Crystal, Symmetry, System, Functional, Remark, Result
"short-circuited V/o-HfO2/V heterostructure (polar Pca2_1 phase, all layers (111)-oriented)", -, "6 cation planes thick, bcc V strained to fit the film, abrupt single-domain model, polarization counted from cubic fluorite, at the interface that the polarization points away from", r2SCAN+rVV10, not checked against measurements; an electrode reconstructed, areal density of contacts from the film's O to the electrode's V 15.6 per nm²; shortest length of contacts from the film's O to the electrode's V 1.94 Å; mean length of contacts from the film's O to the electrode's V 2.05 Å; areal density of contacts from the film's Hf to the electrode's V 40.1 per nm²; shortest length of contacts from the film's Hf to the electrode's V 2.77 Å; mean length of contacts from the film's Hf to the electrode's V 3.43 Å
Si, -, "Te at a substitutional site adjacent to interstitial C, net spin 1 μB at charge +1 and 0 μB at charge 0", HSE06, -, transition level above valence band (+1/0) 0.59 eV; transition level below conduction band (+1/0) 0.55 eV
GaP, -, "O on the P site adjacent to S on the P site, charge +1, spin 1/2, about Cs symmetry, nucleus: Ga with 2 P at 2.37 Å and 1 S at 2.46 Å, with the most spin", r2SCAN on HSE06 geometries, this charge is never the stable one; the isotropic part lacks core polarization; in a test radical the isotropic part was over 25% off the all-electron value, isotropic ⁶⁹Ga hyperfine coupling a 2571 MHz; axial ⁶⁹Ga hyperfine coupling b (A∥ = a + 2b) 79.1 MHz
one magnesium atom on an unsupported 1H-WSe2 monolayer with two neighbouring selenium vacancies on the upper side, -, -, rev-vdW-DF2 on r2SCAN+rVV10 geometries, the same calculation in r2SCAN+rVV10 missed its lab check, "binding energy (at its deepest site, against the free atom, positive if bound) 1.06 eV; energy relative to the free atom (at the transition state for passing through) 2.37 eV; energy relative to an adatom on the pristine sheet (at its deepest site) -0.81 eV; energy relative to an adatom on the pristine sheet (at the transition state for passing through) 2.63 eV"
TaC, Fm-3m, "in shear on (110) along [1-10], other stresses relaxed", r2SCAN, not checked against measurements; approximate; only a few wavevectors were tested, true stress at the first instability (by a soft phonon) 22.2 GPa; engineering shear strain at the first instability 7.8 %
alpha-quartz SiO2, P3_221, "N on the O site adjacent to Zr on the Si site, charge +2, spin 1/2, about C1 symmetry, nucleus: O with 1 N at 1.32 Å, 1 Si at 1.74 Å and 1 Zr at 2.89 Å, 1.32 Å from the atom with the most spin", r2SCAN on HSE06 geometries, -, quadrupole coupling eQVzz/h of ¹⁷O -12.8 MHz; net spin on the atom (in its Voronoi cell) 0.280 electrons
reaction Ti(HN(CH3)2)CpN* → TiCpN* + HN(CH3)2* on N/Ti-terminated TiN(100), -, -, harmonic transition-state theory on RPBE//rev-vdW-DF2, -, log10 of the forward rate constant in s⁻¹ (200 °C) 2.2; log10 of the forward rate constant in s⁻¹ (300 °C) 4.0; log10 of the forward rate constant in s⁻¹ (400 °C) 5.3
"aqueous conversion of [In(C2HO4)(H2O)5]²⁺ (octahedral, singlet, ligand bound by 1 carboxyl O, protonated at carboxyl O) to [In(C2HO4)(H2O)6]²⁺ (pentagonal bipyramidal, singlet, ligand bound by 1 carboxyl O, protonated at carboxyl O)", -, "balanced by liquid water; ligand, in any protonation state: oxalate", PBE0-D3(BJ)/SMD//B3LYP-D4 with no outer waters, not checked against measurements, standard Gibbs energy change at 25 °C 24.0 kJ/mol
prereaction complex for the ligand exchange WO2(CH3)Cl(g) + Al(CH3)3(g) → WO2(CH3)2(g) + Al(CH3)2Cl(g), -, singlet, PBE0-D3(BJ)//ωB97X-D3(BJ), not checked against measurements, enthalpy at 298 K relative to the separated reactants -74.5 kJ/mol
reaction NiCp(NO)* → Ni(NO)* + (Cp)* on Ni/Si-terminated NiSi(111) precovered with 2.6 H per nm², -, 1.16 nm² cell, harmonic transition-state theory on r2SCAN+rVV10//rev-vdW-DF2, "the same calculation in rev-vdW-DF2 missed its lab check on clean surfaces' barriers; DFT didn't follow the whole path; may be too fast, as any rise to the separated fragments isn't counted", "log10 of the forward rate constant in s⁻¹ (200 °C) 0.5; log10 of the forward rate constant in s⁻¹ (300 °C) 2.6; log10 of the forward rate constant in s⁻¹ (400 °C) 4.2; log10 of the reaction probability per collision from the gas (300 °C, if the layer doesn't block it) 0.0"
H2* → 2 H* on aluminum/iridium-terminated IrAl(110) precovered with 8.8 chlorine atoms per square nanometre, -, 1.02 nm² cell, harmonic transition-state theory on optB88-vdW//rev-vdW-DF2, "the same calculation in rev-vdW-DF2 missed its lab check on clean surfaces' barriers; the surface itself rearranges; the barrier may be too low, as DFT didn't follow the whole path", "log10 of the backward rate constant in s⁻¹ (300 °C, per site at unit coverages) -3.1"
orthorhombic Ta3N5, -, "Au on the Ta site, on the 8f site with 6 N neighbours at a mean 2.09 Å, with the pure elements as reservoirs", rev-vdW-DF2 with HSE06 band edges, not checked against measurements, formation energy with Fermi level in mid gap 8.86 eV; most stable charge with Fermi level in mid gap 0.00 e
GaN(0001) surface with 3/4 ML OH and 1/4 ML H2O atop the surface Ga atoms, -, "etch step *Ga + *OH + HCl(g) + H2O(g) → *Ga-Cl + H2O(g) + H2O(g) (HCl turning OH into H2O, with H2O as the proton's relay), 1.05 nm² cell", rev-vdW-DF2//r2SCAN+rVV10, "not checked against measurements; a barrierless path may exist; a higher saddle may lie on the way; the polar slab has an unscreened field; the saddle may be that of another motion; the surface is metastable, as it has a lower form", "overall barrier (largest rise from any state to a later one, desorption included) 0.97 eV"
ZnInGaO4, R3m, "As on the Zn site, ordered model, charge +3", PBEsol (partly with r2SCAN force constants) + T-matrix, "not checked against measurements; the defect's scattering is probably a little low; a charged defect's resonance can depend on the cell's size; the real, disordered material conducts heat much less well", "lowest resonant phonon-scattering frequency (sharp or broad, from the scattering phase shifts) 2.3 THz"
amorphous In-Ga-Zn oxide (In:Ga:Zn = 3:1:1), -, "O atom (bonded to 3 In; to 3 In and 1 Ga without the defect; 3.36 Å from the defect) at an O vacancy (charge 0; the missing O was bonded to 4 In; nearest metals In at 1.8 Å, In at 2.1 Å, In at 2.4 Å, In at 2.6 Å and In at 3.8 Å)", LAK on r2SCAN geometries, such values missed their lab check; a learned potential made the glass, quadrupole coupling C_Q of ¹⁷O 3.05 MHz
amorphous HfO2 with 6.7 F/nm², -, "ligand transfer F* + SiCl(CH3)3 → Cl* + SiF(CH3)3, which hands Cl to a top Hf atom (originally bonded to 5 F and 1 O), 1.19 nm² cell", rev-vdW-DF2//r2SCAN+rVV10, "r2SCAN+rVV10 missed its lab check on barriers; one patch of a glass that a learned potential made; the barrier may be largely the molecule's release from another site; the surface is metastable, as it has a lower form", activation barrier (from the adsorbed state) 0.98 eV; transition-state energy (relative to the separated reactants) 0.25 eV; reverse barrier (from the adsorbed products) 0.86 eV
polar o-HfO2 with 6.25% of the cations replaced by Sn, -, "clamped to the polar phase's (111) plane at 0% biaxial strain, in its own lowest orientation, one quasi-random Hf30Sn2O64 cell", r2SCAN, not checked against measurements, energy relative to the polar Pca21 film 0.0 meV per formula unit
"diffusion of W along the Mo(110)–TiN(111) coincidence boundary, TiN being Ti-terminated", -, "matched at 14:13 surface cells, rotated by 0.8°, TiN strained by 0.2% and -2.7%", PBEsol, the same calculation in r2SCAN missed its lab check; an idealized interface, segregation energy from its most stable site in bulk Mo (negative if bound) 0.01 eV
α-AlF3(01-12) with one added AlF3 unit, -, "ligand transfer F* + BCl3 → Cl* + BFCl2, which hands Cl to the added Al atom (originally bonded to 5 F; already with 2 Cl in place of as many F), 1.92 nm² cell", r2SCAN+rVV10, other bonds change too, zero-point correction to the activation barrier (from the adsorbed state) -0.02 eV; zero-point correction to the transition-state energy (relative to the separated reactants) 0.01 eV
α-Al2O3 with a hydroxylated (0001) facet carrying terminal OH at 5.1 nm⁻² and bridged OH at 5.1 nm⁻², -, "Cl atom (bonded to Hf; one of 2 alike) of intact adsorbed HfCl4, coverage 0.73 per nm²", r2SCAN ΔSCF on r2SCAN+rVV10 geometries, not checked against measurements; a bond of the surface opens, core-level Cl 2p3/2 binding-energy shift (relative to Cl bonded to Hf in gaseous HfCl4) -1.56 eV; initial-state part of the Cl 2p3/2 shift (relative to Cl bonded to Hf in gaseous HfCl4) -0.74 eV; final-state (screening) part of the Cl 2p3/2 shift (relative to Cl bonded to Hf in gaseous HfCl4) -0.82 eV
amorphous In-Zn oxide (In:Zn = 1:2), -, "O atom (neighbours Zn at 1.88 Å (which has 3 O), In at 2.16 Å (5 O), In at 2.23 Å (6 O), In at 2.51 Å (6 O); 2.62 Å from the defect) at an O vacancy (charge +2; the missing O was bonded to 2 In and 2 Zn; nearest metals In at 2.2 Å, Zn at 2.3 Å, Zn at 2.4 Å, In at 2.6 Å and Zn at 3.4 Å), 1 eV broadening, energy scale calibrated to ZnO's measured peak", r2SCAN with half a core hole, not checked against measurements; a learned potential made the glass; includes a lasting rearrangement of the glass, peak cross-section of the O K-edge absorption (1st of 4 peaks) 0.96 Mb; peak cross-section of the O K-edge absorption (2nd of 4 peaks) 0.84 Mb; peak cross-section of the O K-edge absorption (3rd of 4 peaks) 0.81 Mb; peak cross-section of the O K-edge absorption (4th of 4 peaks) 0.54 Mb
ZrO2 (polar orthorhombic Pca2₁) doped with Gd on 12.5% of the cation sublattice and charge-balanced by vacancies on 3.12% of O sites, -, "(001) film at +2% biaxial strain, one quasi-random Zr28Gd4O62 cell, uniform polarization reversal with the polar and spacer layers swapping roles", r2SCAN+rVV10, a more distorted form of the stress-free polar phase is lower; 4f levels left out, volume per cation site (at the transition state) 35.81 Å³; calculated band gap (at the transition state) 3.93 eV
amorphous 1:4:1 indium-gallium-zinc oxide, -, "Zn atom (bonded to 4 O; 3.01 Å from the defect) at an O vacancy holding one H (charge -1; as H on metal; the missing O was bonded to 1 In, 1 Ga and 1 Zn; nearest metals Zn at 2.2 Å, Ga at 2.2 Å, In at 2.5 Å, Ga at 2.8 Å and Zn at 3.1 Å)", HSE06 on r2SCAN geometries, "such values missed their lab check; a learned potential made the glass; it may ionize in a larger cell; metals trap two of the electrons, and in HSE06 such forms are almost never as stable as charge +1", quadrupole coupling C_Q of ⁶⁷Zn 10.4 MHz
protolytic elimination of HCl from SiHCl2OH + H2O to form SiHCl(OH)2 in the gas phase, -, -, ωB97X-D3(BJ), -, Si-O distance (new bond in the first product) 1.63 Å; Si-O Mayer bond order (new bond in the first product) 1.24; Hirshfeld charge on the Si in the first product 0.47 e; H-Cl distance (new bond in the second product) 1.28 Å; H-Cl Mayer bond order (new bond in the second product) 0.99
ZrSiO4, I41/amd, "vacancy of Zr, net spin 1 μB at charge -3 and 0 μB at charge -4", HISS, one charge is never the lowest (negative U); this method missed its lab check, transition level above valence band (-3/-4) 2.50 eV; transition level below conduction band (-3/-4) 4.92 eV
zinc on the aluminum site near the interface of a-Al2O3 on a-In3GaZn2O8, -, "0.3 Å into the amorphous In3GaZn2O8 from interface 1, at a site bonded to 5 O", HSE06, one site in one model; a metastable level; this method missed its lab check, transition level above valence band of amorphous In3GaZn2O8 (0/-1) 1.03 eV; transition level below conduction band of amorphous In3GaZn2O8 (0/-1) 1.23 eV; transition level above valence band of amorphous Al2O3 (0/-1) 0.86 eV; transition level below conduction band of amorphous Al2O3 (0/-1) 4.58 eV
(100) surface of β-ZrF4, -, "reaction Zr* + 4 F* + 2 H2O(g) → Zr vacancy + ZrF2(OH)2(g) + 2 HF(g) at a top Zr atom (originally bonded to 6 F), 1.54 nm² cell", HSE06-D3(BJ)//r2SCAN+rVV10, r2SCAN+rVV10 missed its lab check on which materials etch, overall reaction energy per atom removed 4.11 eV
Y diffusing along the (10-12)[1-210] STGB of hcp Ru, -, -, PBEsol, the same calculation in r2SCAN missed its lab check, segregation energy from its most stable site in bulk Ru (negative if bound) -1.52 eV
"AlN with dual cation substitution by Mg (16.7%) and Si (16.7%) in the layered-hexagonal (h-BN-type) phase, layers held planar", -, "clamped to the wurtzite phase's (0001) plane at +1% biaxial strain, one quasi-random Al32Mg8Si8N48 cell", r2SCAN+rVV10, -, effective coordination number of Al 3.7; mean bond length of Al 1.850 Å; effective coordination number of Mg 4.3; mean bond length of Mg 1.986 Å; effective coordination number of Si 3.5; mean bond length of Si 1.737 Å
α-Bi2Se3, -, "H on the Se site, on the 6c site with 3 Bi neighbours at a mean 2.85 Å, with the pure elements as reservoirs", HSE06, not checked against measurements, formation energy with Fermi level in mid gap 1.52 eV; most stable charge with Fermi level in mid gap 1 e; formation energy with Fermi level at valence band top (charge +1) 1.10 eV
HfZrO4, Pc, "Al on Zr's site next to C on O's site, polar orthorhombic phase, Hf and Zr in alternate (001) planes, charge 0, spin 1/2, on the O site with 1 Hf and 2 Zr at a mean 2.11 Å, about C1 symmetry, nucleus: Hf with 7 O at 2.09 to 2.24 Å, 3.11 Å from the atom with the most spin", DD-PBE0 on HSE06 geometries, -, net spin on the atom (in its Voronoi cell) 0.008 electrons
3C-SiC, F-43m, "interstitial H next to interstitial H, 3C polytype, charge 0, Cs symmetry, local vibrational mode: the highest of 5, mainly a stretch of C-H", RPBE at r2SCAN's lattice, "rough, as the stretch pulls hard on its neighbours", harmonic wavenumber 3167 cm-1